{"formula": "CuRe2(NH3)4O8", "sg": "P-1", "xc": "r2SCAN+U+rVV10", "2p orbital population per N atom (occupied states)": 4.3, "nitrogen 2p band centre (filled states only, valence band top at zero) [eV]": -5.62, "1s orbital population per H atom (occupied states)": 0.4, "hydrogen 1s band centre (filled states only, valence band top at zero) [eV]": -6.94}
{"formula": "Co4 Ni1 Sc5", "sg": "P4/mmm, No. 123", "xc": "r2SCAN", "absorption cross section per unit volume of a small sphere in water from 400 to 700 nm [μm²/μm³]": 13, "absorption cross section per unit volume of a small sphere in water from 700 to 1350 nm [μm²/μm³]": 7.7}
{"formula": "BaMg9Al2", "sg": "I41/amd", "xc": "r2SCAN", "average Ba Bader charge [e]": 1.09, "average Mg Bader charge [e]": 0.80, "average Al Bader charge [e]": -3.99}
{"formula": "Co1 Fe14 Ga1", "sg": "Cmmm, No. 65", "xc": "r2SCAN", "magnetic moment [Bohr magnetons per atom]": 2.40}